{"compound": "cubic aluminum antimonide (AlSb)", "space_group": "F-43m, no. 216", "system": "Ir replacing Al, in the growth that favours it most, with chemical potentials relative to the elements of -1.59 eV for Ir and -0.48 eV for Al", "method": "r2SCAN+rVV10 with HSE06 band edges", "remark": "not checked against measurements", "formation energy with the Fermi level at midgap [eV]": 3.71}
{"compound": "α-cristobalite SiO2(101) with 4.9 single silanols per nm²", "system": "O atom (in Cl3HOV; bonded to H and V; donating an H bond to O) of the adsorbed product of the step O-H* + VOCl3 → O-VCl3(OH)*, coverage 0.61 per nm²", "method": "r2SCAN ΔSCF on r2SCAN+rVV10 geometries", "remark": "not checked against measurements; the product may have lower forms", "E_B(O 1s) − E_B(O 1s, O bonded to V in VOCl3 gas) [eV]": -0.77, "O 1s BE shift, initial-state part (reference: O bonded to V in gas-phase VOCl3) [eV]": -0.06, "final-state contribution to the O 1s core-level shift relative to O bonded to V in gas-phase VOCl3 [eV]": -0.71}
{"compound": "As vacancy with added F near the interface of Al2O3 on InAs(001) terminated by In", "system": "2.0 Å into the InAs from interface 1, the upper cation-terminated (001) face of InAs against Al2O3", "method": "r²SCAN", "remark": "one site in one model; a nearby site is lower; a lower state of another sort isn't counted; includes a wider rearrangement of the stack; the defect moves or rebonds away from this site; its depth differs with its charge; not checked against measurements", "energy change upon passivation, with atoms supplied by or released as F2 molecules and the Fermi energy at the center of the InAs bandgap (negative when exothermic) [eV]": -3.60, "passivation reaction energy (negative if exothermic) from HF, releasing 1/2 H2, Fermi level at mid-gap of InAs [eV]": -0.79}
{"compound": "orthorhombic iridium monosilicide (IrSi)", "space_group": "Pnma, no. 62", "system": "S interstitial, under 1 bar each of H2S and H2, if no compound forms", "method": "RPBE on rescaled r2SCAN geometries", "remark": "not checked against measurements", "base-10 logarithm of the solid solubility of sulfur at 100 °C in atoms per matrix atom": -46.4, "base-10 logarithm of the solid solubility of sulfur at 400 °C in atoms per matrix atom": -27.2, "base-10 logarithm of the solid solubility of sulfur at 800 °C in atoms per matrix atom": -18.2}
{"compound": "amorphous Ga-Zn mixed oxide with a molar Ga-to-Zn ratio of 1:2", "system": "O atom (bonded to 2 Ga and 1 Zn at 1.83 to 2.03 Å) (the lower in coupling of 2 such), defect-free, quenched sample 6", "method": "r2SCAN with semicore states", "remark": "such values missed their lab check; a learned potential made the glass", "C_Q(¹⁷O) [MHz]": 5.74}
{"compound": "H-decorated O vacancy near the interface of amorphous ZrO2 on amorphous SiO2", "system": "1.2 Å into the amorphous ZrO2 from interface 1", "method": "HSE", "remark": "one site in one model; the passivant doesn't stay bonded at the defect; its depth differs with its charge", "spin-only total magnetic moment of the supercell, charge state +3 [Bohr magnetons]": 0.00, "shortest bond length of the H atom, to O, charge state +3 [angstrom]": 0.984, "net atomic charge on the H atom from IAO population analysis, charge state +3 [e]": 0.39}
{"compound": "TiSi2", "space_group": "Cmcm", "system": "free-standing 1.14 nm thick (110) film, 20 atomic layers, both faces Si-terminated and cut 0.40 Å above the next Si layer, 300 K, current along [001]", "method": "PBEsol on rescaled r2SCAN geometries", "remark": "not checked against measurements", "ballistic conductance per unit width at E − E_F = -0.2 eV [G₀/nm]": 4.84, "ballistic conductance per unit width at E − E_F = -0.1 eV [G₀/nm]": 4.17, "ballistic conductance per unit width at E − E_F = +0.1 eV [G₀/nm]": 3.82, "ballistic conductance per unit width at E − E_F = +0.2 eV [G₀/nm]": 3.86}
{"compound": "the reaction CH3CH* + O* → CH3C* + OH* on Pt(111)", "method": "RPBE//rev-vdW-DF2", "remark": "not checked against measurements", "energy change of the surface reaction, each species adsorbed on its own [eV]": -0.88}
{"compound": "cubic tungsten mononitride (WN)", "space_group": "Pm-3m, no. 221", "system": "diffusion of interstitial Br, at rest Br takes a site of N and pushes that atom out, under 1 bar of Br2, as if the solution stayed dilute and no compound formed", "method": "RPBE + harmonic transition-state theory on rescaled r2SCAN geometries and vibrations", "remark": "not checked against measurements; the lowest interstitial has a host atom off its site, which may take a high barrier to reach; in the undisturbed crystal it would dissolve less, bind to vacancies much more strongly and perhaps move faster; the small cell strains the interstitial, raising its energy; one saddle of the network is mostly a move of host atoms, with an assumed prefactor; a lower path may have been missed", "log10 permeability in atoms/(m·s) at 100 °C": -121.6, "log10 permeability in atoms/(m·s) at 400 °C": -60.0, "log10 permeability in atoms/(m·s) at 800 °C": -31.4}
{"compound": "the gas-phase dissociation PMe2(NiPr2)⁺ → PMe2 + NiPr2⁺ (rearranged)", "method": "ωB97M-V//ωB97X-D3(BJ)", "remark": "not checked against measurements", "dissociation energy at 0 K [eV]": 0.52}
{"compound": "Hf0.5Zr0.5O2:Tb (Pca2₁, 6.25% cation-site substitution, 1.56% of O sites vacant for charge balance)", "system": "stress-free, one quasi-random Hf15Zr15Tb2O63 cell, uniform polarization reversal through the tetragonal structure", "method": "r²SCAN", "remark": "not checked against measurements", "polarisation switching barrier [meV per formula unit]": 49.0, "energy of the polarization-reversed state with respect to the starting state, for a fixed dopant arrangement [meV per formula unit]": 19.4, "half the switched polarization along c [μC/cm²]": 47.1}
{"compound": "rutile-phase TiO2 with 1 substitutional Ce on the Ti sublattice per 16-formula-unit supercell", "system": "stress-free, space group Fmm2, the ideal rutile cell's axes a ≤ b", "method": "DFT-LDA", "remark": "not checked against measurements; the rutile cell can't hold a distortion that may lower it; functionals disagree on how polar it is; the cell is polar, so this may be a frozen ferroelectric's response; its symmetry isn't settled; undoped rutile TiO2 comes out much too soft; includes local shifts around the defects", "ionic polarization P_ion (nominal charges) [μC/cm²]": 3.6}
{"compound": "amorphous In-Zn mixed oxide with a molar In-to-Zn ratio of 1:2", "system": "O atom (bonded to 2 In and 2 Zn; to 1 In and 3 Zn without the defect; 3.72 Å from the defect) at interstitial H (charge +1; as a hydroxyl; nearest metals Zn at 2.3 Å, In at 2.7 Å, Zn at 2.8 Å, In at 2.9 Å and Zn at 3.0 Å)", "method": "r²SCAN", "remark": "not checked against measurements; a learned potential made the glass; includes a lasting rearrangement of the glass; without the cell's charged background, about 0.2 eV higher per unit of positive charge; with the core hole its sign may differ", "initial-state O 1s core-level binding energy shift relative to the O average in the defect-free film [eV]": -0.21, "initial-state chemical shift of the O 1s XPS binding energy from the same atom's defect-free value [eV]": -0.39}
{"compound": "wurtzite GaN", "space_group": "P63mc", "system": "Ca on Ga's site next to Mn on Ga's site, charge +1, spin 1, about Cs symmetry, nucleus: Ga with 4 N at 1.91 to 2.02 Å, 3.25 Å from the atom with the most spin, mean of 2 alike", "method": "PBEsol on HSE06 geometries", "remark": "the isotropic part lacks core polarization", "isotropic hyperfine parameter a(⁶⁹Ga) [MHz]": 23.6, "Ga-69 dipolar hyperfine constant A_dip (A∥ = A_iso + 2A_dip) [MHz]": 2.95}
{"compound": "atomic Cu adsorbed on Al-terminated θ-CuAl2(001) precovered with 5.5 Cu per nm²", "system": "1.46 nm² cell", "method": "optB88-vdW//rev-vdW-DF2", "remark": "the same calculation in rev-vdW-DF2 missed its lab check on clean surfaces; the surface itself rearranges; an adsorbed state may be short-lived; the layer has a lower arrangement that the search missed", "ΔE_f (reference: Cu(s)) [eV]": -0.43, "adsorption energy penalty vs. the clean surface (positive = weaker binding) [eV]": -0.79}
{"compound": "diamond (Fd-3m structure) in which nitrogen substitutes for 3.12% of the carbon atoms (5.5×10²¹ impurities per cubic centimeter)", "system": "periodic array of neutral dopants, at the undoped r2SCAN lattice, site symmetry 3m, no spin-orbit coupling", "method": "r²SCAN", "remark": "not checked against measurements", "calculated average energy above E_v of the dopant-induced gap band in the majority-spin channel [eV]": 2.35, "calculated low-energy edge of the spin-majority impurity band (IB) in the forbidden gap, measured from the VB top [eV]": 1.91, "calculated highest energy of the dopant-induced gap band in the majority spin channel with respect to the VBM [eV]": 2.68, "filling fraction of the dopant-induced majority-spin band in the gap [%]": 100, "dopant (N) contribution to the spin-majority defect band in the gap [%]": 28, "combined contribution of the sites adjacent to the N dopant to the spin-majority defect band in the gap [%]": 47}
{"compound": "diamond(111), with one H on each top C atom", "system": "ordered monolayer of the alkyne C20H38 (C-H* + R-C≡CH → C-CH=CHR*, R = octadecyl), 4.56 molecules per nm², 1 per cell", "method": "rev-vdW-DF2", "remark": "this kind of calculation missed its lab check; such changes were mostly too negative", "ΔΦ (vacuum level shift, no band bending) [eV]": -0.51}
{"compound": "the reaction CH2N* → CH2* + N* on Al-terminated Ni2Al3(10-11)", "method": "harmonic transition-state theory on optB88-vdW//rev-vdW-DF2", "remark": "the same calculation in rev-vdW-DF2 missed its lab check on barriers; a structure isn't fully relaxed", "log10 k_f(200 °C) in s⁻¹": 3.9, "log10 k_f(300 °C) in s⁻¹": 5.6, "log10 k_f(400 °C) in s⁻¹": 6.9, "lg(k_rev/s⁻¹) at 300 °C, site-normalised, unit coverages": -6.2}
{"compound": "hydroxylated (001) surface of monoclinic HfO2 with 7.6 bridging OH groups per nm²", "system": "C atom (in C6H17HfN2O; bonded to 3 H and N; one of 2 alike) of the adsorbed product of the step O-Hf(NEtMe)3* + H2O → O-Hf(NEtMe)2(OH)* + HNEtMe (earlier: Hf(NEtMe)4 binds at O-H and loses NEtMe as HNEtMe), coverage 0.95 per nm²", "method": "r2SCAN ΔSCF on r2SCAN+rVV10 geometries", "remark": "not checked against measurements; the product may have lower forms", "C 1s CLS referenced to C bonded to 3 H and N in free Hf(NMeEt)4, average of 4 like atoms [eV]": -0.51, "initial-state component of the C 1s core-level shift (CLS) with respect to C bonded to 3 H and N in the free Hf(NEtMe)4 molecule, averaged over the 4 such atoms [eV]": 0.17, "ΔE_FS(C 1s) vs. ⟨C(3 H, N)⟩ over 4 atoms in Hf(NEtMe)4(g) [eV]": -0.68}
{"compound": "4H-SiC(11-20)/SiO2 interface structure", "system": "C atom (bonded to 4 Si at 1.88 Å; 3.1 Å from the defect's centre; 3.7 Å into the 4H-SiC from the interface) at a C vacancy (charge 0; 6.9 Å into the 4H-SiC from the interface) in a stack", "method": "r2SCAN ΔSCF on HSE06 geometries", "remark": "atoms' shifts narrowly missed their lab check; one small model of the interface", "defect-induced shift in the C 1s binding energy of the same atom [eV]": -0.13}
{"compound": "cubic Mg3CdTe4", "space_group": "P-43m, no. 215", "system": "Ru replacing Mg, an ordered alloy", "method": "r2SCAN+rVV10", "ruthenium Bader net charge at a total defect charge of +2 [e]": 0.18, "ruthenium Bader net charge at a total defect charge of +1 [e]": 0.22, "ruthenium Bader net charge at a total defect charge of -1 [e]": 0.15}
{"compound": "interstitial O near the interface of orthorhombic Hf0.5Zr0.5O2(100) on amorphous SiO2", "system": "0.8 Å into the amorphous SiO2 from interface 2, bonded to 1 O + 1 Si at charge +2, bonded to 1 Hf + 2 Si at charge -2", "method": "r²SCAN", "remark": "one site in one model; shallow levels aren't counted; includes a wider rearrangement of the stack; its rebonding leaves an atom further out short of a bond", "lowest-energy charge state with the Fermi level at the valence-band maximum of orthorhombic Hf0.5Zr0.5O2 [e]": 2, "q_stable at E_F = E_CBM of orthorhombic Hf0.5Zr0.5O2 [e]": -2}
{"compound": "cubic MgZn3Se4", "space_group": "P-43m, no. 215", "system": "As replacing Mg, an ordered alloy, in the growth that favours it most, with chemical potentials relative to the elements of -0.01 eV for As and -2.72 eV for Mg", "method": "r2SCAN with HSE06 band edges", "remark": "not checked against measurements", "energy of formation for net charge +2 with the electron chemical potential at the VBM [eV]": -0.34, "energy of formation for net charge +1 with the electron chemical potential at the VBM [eV]": -0.01, "energy of formation for net charge 0 with the electron chemical potential at the VBM [eV]": 1.89, "energy of formation for net charge -1 with the electron chemical potential at the VBM [eV]": 4.15, "energy of formation for net charge -2 with the electron chemical potential at the VBM [eV]": 7.14, "energy of formation for net charge -3 with the electron chemical potential at the VBM [eV]": 10.32}
{"compound": "gaseous SeMe(OSiMe3)", "system": "name: methyl(trimethylsiloxo)selenium", "method": "ωB97X-D3(BJ)", "distance from the selenium centre to a ligand carbon atom [angstrom]": 1.924, "Se–O separation [angstrom]": 1.793, "C–Se–O angle [deg]": 97}
{"compound": "clausthalite (lead(II) selenide)", "system": "Ag replacing Pb, with the pure elements as reservoirs", "method": "HSE", "remark": "not checked against measurements", "formation energy with the Fermi level at midgap [eV]": 0.86, "most stable charge state with the Fermi level at midgap [e]": -1, "energy of formation for net charge -1 with the electron chemical potential at the VBM [eV]": 1.22}
{"compound": "Ba/W co-doped orthorhombic Pbcn HfO2 with 6.25% Ba and 6.25% W on the cation sites", "system": "stress-free, one quasi-random Hf28Ba2W2O64 cell", "method": "r2SCAN+rVV10", "remark": "not checked against measurements", "calculated energy gap (counting any defect levels) [eV]": 3.18}
{"compound": "ZB gallium(III) arsenide", "system": "Ti interstitial, charge +1, spin 3/2, about Td symmetry, nucleus: Ti with 4 Ga at 2.63 Å and 6 As at 2.85 Å, part of the defect and with the most spin", "method": "PBEsol on HSE06 geometries", "remark": "transition-metal guests' couplings missed their lab check; much of the isotropic part may be the PAW potential's error; the orbital term is left out, and may be large", "A_iso(⁴⁷Ti) [MHz]": 14.4}
{"compound": "wurtzite ZnS containing 50 at.% magnesium relative to total cations", "system": "stress-free, one quasi-random Zn24Mg24S48 cell", "method": "r2SCAN+rVV10", "crystallographic density [g/cm³]": 3.055, "effective polar-mode frequency perpendicular to the c-axis [cm^-1]": 311, "effective polar phonon frequency along c [cm^-1]": 303}
{"compound": "(0001) surface of β-Si3N4 bearing 6.0 NH2 and 6.0 NH per square nanometer", "system": "band of the symmetric Ru-C stretch of CH bonded to two C and Ru (mixed with the skeletal bend at Ru bonded to five C and N; one mode per cell) at the reacting site after the step N-H* + Ru(EtCp)(dmpd) → N-Ru(EtCp)* + Hdmpd (dmpd = 2,4-dimethylpentadienyl), 1.5 nm² cell", "method": "r2SCAN+rVV10", "remark": "the product may have lower forms", "average length of the stretching bonds [angstrom]": 2.150, "axial component of the bond's Cartesian interatomic force constant [eV/Å²]": 7.4}
{"compound": "cubic rhodium metal (Rh)", "space_group": "Fm-3m, no. 225", "system": "Cu_Rh-O_i pair, 108-site supercell, 3.17 Å apart, sharing 2 host neighbours, O beside 4 Rh", "method": "r²SCAN", "remark": "not checked against measurements", "E_b (positive if bound) [eV]": 0.041}
{"compound": "CdS:I (wurtzite, P63mc) with I_S on 6.25% of the S sublattice, 1.2×10²¹ cm⁻³", "system": "periodic array of neutral dopants, at the undoped r2SCAN+rVV10 lattice, no spin-orbit coupling", "method": "HSE06 on r2SCAN geometries", "remark": "not checked against measurements", "zone-folding-corrected Fermi velocity ratio v_F(doped)/v_F(undoped band)": 1.01, "spectral weight retained by the unfolded band at E_F [%]": 89, "iodine admixture in the band at the Fermi energy [%]": 1.8, "fraction of the band on the replaced host atom prior to doping, at the Fermi surface [%]": 3.4}
{"compound": "a-InGaZnO4 model prepared by cooling at 270 K/ps", "system": "In atom (neighbours O at 2.14, 2.16, 2.25 and 2.27 Å; nearest metal Ga at 3.06 Å; 2.02 Å from the defect) with the most spin in its sphere at an O vacancy with one H 3.7 Å away (charge 0; as H on metal; the missing O was bonded to 2 In and 1 Ga; the metals nearest to the vacant site are In at 2.0 Å, Zn at 2.2 Å, Zn at 2.6 Å, Zn at 2.7 Å and Ga at 2.9 Å)", "method": "LAK on r2SCAN geometries", "remark": "a learned potential made the glass; it may ionize in a larger cell", "s-like net spin within the atom's PAW radius [electrons]": 0.199, "α minus β p-electron population in the atom's PAW sphere [electrons]": 0.070, "d-orbital spin population in the atom's PAW sphere [electrons]": -0.003}